Relaxed structures from a DFT study of C on Si's site near the interface of Al2O3 on 4H-SiC(0001)

They can include metastable forms and reference structures, such as a clean host or a free molecule. Learned potentials proposed many of the starting structures, and made any amorphous part.

A periodic cell (Al100C151H8O162Si149, charge -1, net moment 1 μB), relaxed in HSE06:
570
Lattice="10.6706 11.0892 0 -11.5242 11.0892 0 0.2194 0.2714 24.2736" pbc="T T T"
C 5.569 9.621 0.143
C 7.737 11.875 0.113
C -0.774 3.082 0.207
C -3.786 3.752 0.215
C -4.615 6.67 0.237
C 0.493 8.153 0.226
C -5.512 9.646 0.192
C 2.626 10.457 0.205
C -3.35 11.884 0.166
C 3.853 15.553 0.208
C -0.023 19.3 0.21
C -2.911 19.958 0.249
C 0.038 0.074 0.28
C 4.326 4.629 0.309
C 6.231 6.586 0.319
C -7.683 7.53 0.284
C -2.382 8.918 0.259
C -8.517 10.495 0.268
C -0.414 11.228 0.269
C 4.749 12.618 0.32
C -6.362 12.653 0.328
C -1.212 14.183 0.263
C -4.219 14.82 0.26
C 2.248 2.375 0.358
C 1.283 5.221 0.382
C -1.639 5.976 0.433
C 1.796 13.435 0.377
C 0.828 16.334 0.375
C -2.137 17.077 0.437
C 3.626 7.256 0.54
Si 0.469 1.845 0.849
Si -2.494 2.515 0.78
Si -6.363 6.211 0.785
Si -4.191 8.417 0.795
Si 6.815 8.353 0.788
Si 3.939 9.12 0.832
Si 0.872 9.908 0.766
Si 8.972 10.658 0.849
Si 6.045 11.347 0.79
Si -5.045 11.382 0.815
Si -2.924 13.604 0.829
Si -3.369 5.455 0.908
C 4.729 6.175 0.867
Si 1.772 6.956 0.871
Si -7.181 9.223 0.904
Si -10.233 9.897 0.884
Si -2.099 10.688 0.899
Si 0.03 12.945 0.9
Si -5.927 14.411 0.886
Si 5.178 14.369 0.853
Si -3.878 16.538 0.915
Si 1.254 18.114 0.868
Si 2.658 4.09 1.015
Si -1.152 7.686 0.995
Si 3.069 12.144 0.973
Si -8.036 12.177 0.984
Si 2.196 15.156 1.013
Si -1.645 18.784 0.991
Si -0.395 4.733 1.055
Si -0.862 15.844 1.069
C 4.74 6.199 2.578
C -2.505 2.517 2.716
C -6.367 6.235 2.718
C -4.192 8.443 2.718
C 6.887 8.436 2.705
C 3.875 9.197 2.731
C 0.904 9.943 2.707
C 9.009 10.659 2.748
C -5.065 11.389 2.738
C 6.032 11.379 2.712
C 0.487 1.797 2.756
C -3.371 5.473 2.793
C 1.744 6.958 2.78
C -1.216 7.704 2.846
C -7.213 9.21 2.781
C -10.189 9.924 2.777
C -2.086 10.666 2.785
C -8.059 12.149 2.83
C 3.04 12.151 2.818
C 0.063 12.905 2.792
C -2.928 13.609 2.753
C -5.925 14.35 2.78
C 5.171 14.363 2.755
C -3.803 16.557 2.8
C 1.313 18.061 2.778
C -1.658 18.796 2.847
C 2.605 4.02 2.858
C -0.389 4.734 2.885
C 2.183 15.125 2.857
C -0.818 15.84 2.899
Si 5.167 7.93 3.31
Si -1.234 1.297 3.377
Si -2.109 4.23 3.428
Si -5.085 5.001 3.391
Si 3.053 5.756 3.386
Si -2.939 7.207 3.406
Si -5.914 7.956 3.36
Si -8.916 8.694 3.412
Si 2.171 8.697 3.369
Si -0.794 9.444 3.401
Si -3.79 10.164 3.388
Si 7.303 10.155 3.366
Si -6.76 10.914 3.417
Si 4.332 10.901 3.386
Si -9.775 11.646 3.411
Si 1.323 11.648 3.4
Si -1.656 12.393 3.406
Si -4.636 13.114 3.381
Si 6.458 13.112 3.355
Si -7.62 13.877 3.44
Si 3.479 13.881 3.43
Si -2.537 15.325 3.442
Si -5.516 16.082 3.373
Si 2.613 16.857 3.421
Si -3.38 18.291 3.403
Si -1.234 20.528 3.414
Si 0.902 3.504 3.454
Si 0.057 6.472 3.457
Si 0.476 14.61 3.468
Si -0.377 17.573 3.466
C 5.164 7.936 5.236
C -1.232 1.299 5.283
C 0.906 3.505 5.33
C -2.097 4.242 5.314
C -5.082 4.999 5.289
C 3.051 5.743 5.288
C 0.055 6.467 5.331
C -2.941 7.212 5.298
C -5.922 7.952 5.272
C -8.912 8.688 5.307
C 2.18 8.692 5.274
C -0.795 9.44 5.295
C -3.792 10.163 5.286
C 7.302 10.16 5.269
C -6.775 10.908 5.304
C 4.321 10.901 5.28
C -9.77 11.644 5.302
C 1.33 11.644 5.295
C -1.654 12.392 5.303
C -4.644 13.119 5.286
C 6.45 13.116 5.267
C -7.627 13.864 5.32
C 3.47 13.868 5.315
C 0.481 14.604 5.342
C -2.523 15.336 5.327
C -5.515 16.091 5.277
C 2.613 16.836 5.314
C -0.374 17.565 5.342
C -3.373 18.301 5.296
C -1.231 20.528 5.303
Si 0.474 1.78 5.931
Si 2.618 4.013 5.925
Si -0.382 4.739 5.937
Si -3.372 5.487 5.92
Si -6.349 6.234 5.925
Si 4.746 6.231 5.915
Si 1.765 6.967 5.921
Si -1.23 7.711 5.918
Si -4.221 8.443 5.919
Si 6.866 8.439 5.9
Si -7.201 9.181 5.923
Si 3.89 9.175 5.895
Si 0.909 9.92 5.919
Si -2.084 10.664 5.914
Si 9.005 10.664 5.911
Si -5.068 11.394 5.918
Si 6.026 11.391 5.901
Si -8.06 12.137 5.924
Si 3.04 12.135 5.913
Si 0.054 12.874 5.935
Si -2.946 13.612 5.932
Si 8.148 13.608 5.918
Si -5.916 14.361 5.914
Si 5.182 14.359 5.914
Si 2.19 15.105 5.939
Si -0.81 15.835 5.949
Si -3.804 16.578 5.919
Si -1.665 18.802 5.927
Si 0.477 21.008 5.929
Si 1.333 18.057 5.95
C 0.478 1.778 7.815
C 2.616 4.009 7.812
C -0.381 4.738 7.819
C -3.362 5.493 7.802
C 4.747 6.23 7.804
C 1.762 6.955 7.81
C -1.231 7.712 7.796
C -4.224 8.442 7.806
C 6.864 8.441 7.792
C -7.207 9.181 7.818
C 3.887 9.179 7.798
C 0.913 9.91 7.805
C -2.086 10.663 7.8
C 9.002 10.665 7.799
C -5.076 11.39 7.801
C 6.015 11.389 7.791
C -8.06 12.137 7.806
C 3.04 12.138 7.801
C 0.059 12.87 7.819
C -2.949 13.612 7.819
C 8.143 13.61 7.809
C -5.91 14.365 7.802
C 5.185 14.363 7.804
C 2.191 15.099 7.826
C -0.807 15.832 7.831
C -3.791 16.582 7.802
C 4.322 17.321 7.815
C 1.331 18.046 7.835
C -1.664 18.802 7.805
C 0.48 20.998 7.814
Si -0.816 3.005 8.429
Si 1.33 5.23 8.447
Si -1.656 5.992 8.435
Si 3.464 7.457 8.441
Si 0.477 8.184 8.437
Si -2.517 8.937 8.433
Si 8.57 8.937 8.432
Si 5.591 9.666 8.447
Si -8.488 10.418 8.45
Si 2.613 10.418 8.444
Si -0.37 11.136 8.429
Si -3.38 11.882 8.438
Si 7.709 11.882 8.435
Si -6.347 12.635 8.418
Si 4.75 12.634 8.421
Si -9.333 13.37 8.438
Si 1.77 13.37 8.445
Si -1.238 14.096 8.437
Si 6.887 14.872 8.45
Si -7.196 15.591 8.43
Si 3.903 15.592 8.439
Si -2.088 17.082 8.446
Si -5.068 17.805 8.445
Si -0.804 22.224 8.433
Si -4.637 6.717 8.453
Si -5.499 9.669 8.458
Si -4.209 14.872 8.454
Si 0.901 16.319 8.466
Si 3.038 18.547 8.457
Si 0.043 19.274 8.454
C -0.83 2.989 10.308
C -1.638 6.008 10.305
C -4.63 6.713 10.336
C 3.453 7.451 10.339
C 0.486 8.17 10.329
C -2.52 8.943 10.31
C 8.563 8.943 10.311
C -0.364 11.121 10.311
C -3.401 11.874 10.334
C 7.683 11.876 10.334
C -6.347 12.646 10.288
C 4.75 12.648 10.296
C -9.327 13.374 10.347
C -1.25 14.08 10.316
C -7.193 15.582 10.323
C 3.904 15.585 10.334
C -2.072 17.098 10.319
C -5.064 17.8 10.325
C 0.049 19.26 10.349
C -0.801 22.209 10.318
C 1.329 5.209 10.352
C -5.507 9.663 10.363
C 5.578 9.656 10.355
C -8.489 10.43 10.352
C 2.611 10.433 10.354
C 1.776 13.377 10.356
C -4.197 14.892 10.369
C 6.898 14.896 10.366
C 0.896 16.3 10.375
C 3.028 18.541 10.354
Si 0.472 1.767 10.893
Si 2.629 4.007 10.934
Si -0.409 4.729 10.928
Si 4.761 6.226 10.93
Si -1.234 7.728 10.948
Si 0.91 9.883 10.948
Si -2.091 10.659 10.903
Si 8.99 10.66 10.903
Si -8.035 12.159 10.948
Si 0.052 12.855 10.897
Si -2.964 13.595 10.897
Si 8.124 13.598 10.896
Si -5.897 14.359 10.911
Si 5.2 14.363 10.916
Si 2.201 15.1 10.949
Si 4.338 17.318 10.942
Si -3.308 5.553 11.027
Si 1.752 6.926 10.952
Si -4.217 8.429 10.993
Si 6.866 8.425 10.992
Si -7.217 9.177 10.955
Si 3.872 9.17 10.955
Si -5.117 11.392 10.973
Si 5.967 11.381 10.98
Si 3.065 12.165 10.963
Si -0.847 15.819 10.951
Si -3.747 16.643 11.031
Si 1.322 18.019 10.968
Si -1.677 18.821 10.965
Si 0.48 20.977 10.959
H 0.497 1.723 12.368
H 4.731 6.2 12.419
H 0.082 12.804 12.371
H 4.312 17.291 12.432
O -0.52 4.659 12.51
O -1.993 10.73 12.536
O 9.05 10.735 12.537
O -0.984 15.743 12.533
O 2.795 4.013 12.611
O 1.832 6.881 12.608
O -1.331 7.899 12.602
O -4.167 8.3 12.591
O 6.89 8.293 12.589
O -7.32 9.277 12.601
O 3.733 9.261 12.614
O 0.893 9.675 12.593
O 5.724 11.405 12.607
O -5.337 11.46 12.607
O -7.888 12.251 12.625
O 3.21 12.262 12.645
O -3.073 13.516 12.557
O 8.006 13.54 12.558
O -5.9 14.272 12.581
O 5.198 14.294 12.589
O 2.361 15.114 12.63
O 1.397 17.972 12.63
O -1.8 18.997 12.617
O 0.473 20.783 12.601
O -3.094 5.726 12.652
O -3.567 16.825 12.653
Al -2.967 7.434 13.546
Al -6.848 10.84 13.478
Al 4.221 10.842 13.483
Al -7.477 13.982 13.531
Al 3.623 14.025 13.561
Al -3.458 18.496 13.567
Al -1.716 4.098 13.661
Al 2.04 8.464 13.663
Al -0.902 9.425 13.681
Al 9.121 12.136 13.743
Al -4.609 13.407 13.728
Al -2.152 15.132 13.693
Al 1.56 19.573 13.681
Al -1.43 20.51 13.713
Al -1.944 12.098 13.765
Al 6.479 13.49 13.777
Al 2.568 5.382 13.932
Al 2.111 16.5 13.945
O -0.769 2.608 14.132
O -1.173 13.663 14.142
O -0.614 11.089 14.441
O 10.422 11.095 14.427
O -3.336 3.796 14.587
O -2.359 8.892 14.613
O -8.389 10.101 14.6
O 2.75 10.133 14.644
O -3.557 12.082 14.595
O 7.52 12.142 14.598
O -6.388 13 14.618
O -3.783 14.824 14.568
O -2.878 19.955 14.637
O 3.951 4.349 14.71
O 2.866 7.042 14.704
O 4.732 13.11 14.667
O 3.495 15.496 14.733
O 2.42 18.161 14.73
O 0.526 8.797 14.787
O 0.023 19.882 14.779
O 1.279 4.503 14.936
Al -10.053 10.973 14.869
Al 1.09 10.985 14.927
O -9.54 12.685 14.889
O 1.599 12.701 14.934
O -1.302 5.228 15.043
O 0.834 15.607 14.967
Al 0.701 2.754 15.069
O -5.959 10.455 15.137
Al 0.293 13.846 15.083
O -1.766 16.236 15.098
O -3.444 6.825 15.227
O 5.097 10.626 15.215
O -3.905 17.856 15.25
Al -3.104 5.157 15.716
Al -3.595 16.174 15.744
Al -4.411 11.155 15.774
Al 6.712 11.226 15.811
Al 0.181 5.475 15.954
Al -0.295 16.541 15.998
Al -7.291 9.585 16.061
Al 3.843 9.612 16.116
Al -2.91 8.376 16.224
Al -6.777 12.421 16.235
Al 4.335 12.396 16.252
Al -3.433 19.427 16.262
Al -7.057 15.416 16.397
Al 3.994 15.445 16.424
Al 2.922 7.146 16.47
Al 2.387 18.229 16.49
O -0.155 2.354 16.643
O 1.019 6.876 16.599
O 4.603 8.018 16.62
Al 0.406 8.593 16.614
O -10.546 10.625 16.632
O 0.518 17.966 16.606
Al -0.091 19.69 16.617
O 0.617 10.633 16.681
O -0.543 13.462 16.657
O -5.28 15.383 16.733
O -6.586 7.978 16.813
O 5.775 15.461 16.762
O -8.808 8.856 16.861
O 2.353 8.862 16.925
O -3.729 9.981 16.88
O 7.406 10.043 16.882
O -5.121 12.429 16.888
O 5.986 12.493 16.924
O -7.634 11.088 17.023
O -7.48 13.808 17.126
O 3.592 13.813 17.118
O 3.288 5.475 17.21
O -1.354 8.446 17.161
O 3.528 11.055 17.224
O -1.851 19.534 17.165
O -2.204 5.061 17.314
O 2.792 16.598 17.276
O -2.704 16.118 17.363
Al 0.221 0.908 17.564
O 0.375 4.659 17.572
Al -0.18 12.017 17.591
O -3.807 7.421 17.694
Al -4.65 13.982 17.711
Al 6.43 14.065 17.702
O -0.107 15.789 17.658
O -4.339 18.536 17.744
Al -1.045 3.559 17.753
Al -9.188 10.418 17.846
Al -1.496 14.632 17.779
Al 1.895 10.382 17.994
O -2.969 13.64 18.086
O 8.108 13.733 18.096
Al -5.471 7.764 18.185
Al 1.922 5.051 18.347
Al 5.407 7.764 18.256
Al -2.462 6.463 18.366
O -9.691 12.139 18.371
O 1.423 12.137 18.441
Al 1.424 16.246 18.442
Al -3.046 17.502 18.429
O -1.424 11.158 18.51
O 9.627 11.262 18.555
Al -8.243 13.135 18.577
Al 2.825 13.21 18.584
O 0.115 20.101 18.65
O 0.671 8.97 18.651
Al -3.98 10.276 18.669
Al 7.154 10.335 18.664
O 5.56 9.574 18.791
O -5.572 9.462 18.864
Al -1.164 9.037 19.024
Al -1.667 20.064 18.988
O 3.734 7.741 19.106
O 2.385 3.488 19.186
O -0.866 13.657 19.23
O 1.918 14.635 19.218
O -0.468 2.664 19.275
O -8.427 9.986 19.348
O -1.256 7.196 19.401
Al -2.333 12.466 19.412
Al 8.725 12.579 19.416
O -5.329 14.466 19.366
O 5.747 14.582 19.36
O -5.747 6.472 19.524
Al 2.029 8.052 19.487
Al 4.326 10.553 19.529
O -4.149 11.854 19.545
O -6.926 12.238 19.507
O 4.157 12.346 19.521
O -1.848 18.296 19.467
O 1.656 6.26 19.608
O 5.526 6.361 19.611
O -2.941 9.24 19.582
O 8.179 9.321 19.631
O 6.938 11.933 19.565
O 2.635 10.025 19.661
Al -6.805 10.429 19.68
O 1.24 17.524 19.707
O -2.972 5.522 19.78
O -3.393 16.475 19.85
Al 1.342 19.509 19.854
Al -4.627 5.141 19.962
Al -5.053 16.086 20.054
Al 1.012 2.878 20.163
Al 0.568 13.906 20.172
Al -5.54 13.066 20.472
Al 5.525 13.183 20.456
O -7.716 8.155 20.61
Al 4.188 7.005 20.734
Al -1.637 6.31 20.929
O -0.92 9.579 20.858
Al -2.222 17.368 21.003
O -1.346 20.752 21.007
Al -6.676 6.92 21.072
O -1.82 12.112 21.134
O -10 12.492 21.096
O 1.173 12.501 21.115
O 0.715 4.235 21.216
O 9.188 12.234 21.21
O 0.218 15.272 21.215
O 2.588 7.947 21.306
O 4.457 10.24 21.303
Al -2.58 9.171 21.379
Al 8.45 9.151 21.43
O -6.576 10.325 21.446
Al 1.011 16.92 21.447
O 3.447 5.502 21.548
Al 1.571 5.933 21.452
Al 10.726 11.34 21.488
O 0.938 20.166 21.538
Al 2.7 9.748 21.584
Al -0.209 11.176 21.583
O -7.017 13.671 21.622
O 4.053 13.754 21.63
O 2.976 16.611 21.632
O -0.034 6.922 21.716
O -2.8 7.396 21.734
O -0.595 17.954 21.746
O -3.496 18.457 21.744
O -4.651 5.159 21.8
O -4.221 13.375 21.804
O 6.805 13.449 21.792
O 5.348 7.848 21.931
O -5.363 7.89 21.866
O -5.162 16.102 21.884
O -1.825 4.729 22.022
O -3.789 10.347 21.995
O 7.197 10.346 21.954
Al -8.075 9.354 22.057
O 1.045 9.911 22.051
Al -8.471 12.606 22.13
Al 2.64 12.682 22.143
O -2.302 15.776 22.088
Al 5.651 9.592 22.442
Al -3.096 11.996 22.409
Al 7.817 12.013 22.37
Al -3.414 3.978 22.522
Al -5.324 9.618 22.498
Al -0.482 19.652 22.518
Al -4.206 6.799 22.581
Al 0.006 8.538 22.574
Al -3.865 14.994 22.58
Al 3.55 15.243 22.644
Al -7.439 15.286 22.614
Al -4.949 17.832 22.596
Al -0.221 4.259 22.735
Al -0.705 15.288 22.767
O -8.337 11.007 23.041
O 2.962 11.135 23.017
O -7.563 8.082 23.148
O -1.689 9.165 23.131
O -11.19 11.303 23.146
O -2.239 20.164 23.129
O 2.714 2.898 23.192
O 1.234 5.314 23.241
O -0.502 11.775 23.187
O 2.199 14.007 23.208
O 0.75 16.388 23.238
H -6.153 12.913 23.509
H 4.947 12.897 23.502
H -1.374 6.297 23.619
H -1.841 17.39 23.626
